r2SCAN predicts that an O atom (bonded to 2 In and 1 Ga; 3.34 Å from the defect) at an O vacancy holding one H (charge -1; as H on metal; the missing O was bonded to 3 In and 1 Ga; nearest metals Ga at 2.0 Å, Ga at 2.2 Å, In at 2.3 Å, In at 2.3 Å and In at 2.9 Å) in non-crystalline InGaZnO₄ (remark: not checked against measurements; a learned potential made the glass; metals trap two of the electrons, and in HSE06 such forms are almost never as stable as charge +1; includes a lasting rearrangement of the glass; without the cell's charged background, about 0.2 eV higher per unit of positive charge; with the core hole its sign may differ) has an initial-state O 1s binding-energy shift (relative to its element's mean in the defect-free film) of -0.26 eV and an initial-state O 1s binding-energy shift (relative to the same atom without the defect) of 0.09 eV.